Simulation summary

At the rev-vdW-DF2 level, Sn incorporated at one Si lattice site in the uppermost plane of the Si-terminated (111) facet of C54 TiSi$_{2}$ (lattice parameters a < b < c) (remark: the clean surface is partly reconstructed) shows a height of Sn above the clean surface's top atoms of 0.54 Å, a displacement of Sn from the lattice site of 0.57 Å, a distance from Sn to the nearest Si of 2.77 Å, a distance from Sn to the nearest Ti of 2.79 Å, a Bader charge of Sn of -0.11 e and a largest displacement of a host atom of 0.16 Å.

According to rev-vdW-DF2, Sn-doped Ru(10$\bar{1}$0) (one substitutional Sn in the topmost layer) has a height of Sn above the clean surface's top atoms of 0.46 Å, a displacement of Sn from the lattice site of 0.46 Å, a distance from Sn to the nearest Ru of 2.79 Å, a Bader charge of Sn of 0.34 e and a largest displacement of a host atom of 0.10 Å.

According to rev-vdW-DF2, Sn in place of one Rh atom 1.2 Å below the Rh(110) surface has a height of Sn above the clean surface's top atoms of -0.96 Å, a displacement of Sn from the lattice site of 0.24 Å, a distance from Sn to the nearest Rh of 2.66 Å, a Bader charge of Sn of 0.81 e and a largest displacement of a host atom of 0.15 Å.

According to rev-vdW-DF2, substitutional Sn at the Ni site 3.8 Å below the Si-terminated NiSi$_{2}$(111) surface (remark: metastable, as a structure with a displaced host atom lies over 1 eV lower) has a height of Sn above the clean surface's top atoms of -3.53 Å, a displacement of Sn from the lattice site of 0.28 Å, a distance from Sn to the nearest Si of 2.63 Å, a Bader charge of Sn of 0.09 e and a largest displacement of a host atom of 0.70 Å.

At the rev-vdW-DF2 level, Sn substituting for one Si atom at a depth of 0.4 Å in Si-terminated NbSi$_{2}$(10$\bar{1}$2) shows a height of Sn above the clean surface's top atoms of 0.13 Å, a displacement of Sn from the lattice site of 0.52 Å, a distance from Sn to the nearest Si of 2.81 Å, a distance from Sn to the nearest Nb of 2.91 Å, a Bader charge of Sn of -0.05 e and a largest displacement of a host atom of 0.06 Å.